Computed values

PBEsol ΔSCF on r2SCAN+rVV10 geometries predicts that a surface Ru atom (bonded to 9 Ru, and to Mo of the adsorbate; 1.2 Å below the adsorbate-free surface's top heavy atom) beside reacted Mo(C6H6)2 (split into C6H6Mo (on O and Ru) and C6H6 (with no bond to the surface)) on Ru(0001) surface with a 1/4 ML p(2×2) oxygen adlayer in hcp hollow sites (areal coverage of 0.99 per square nanometer) (remark: its lab check passed, but had no case like this; other products may be lower) has an EB(Ru 3d5/2) (EF = 0, calibrated to one experimental line) of 279.68 eV and a Ru 3d5/2 BE shift from the substrate signal of -0.32 eV.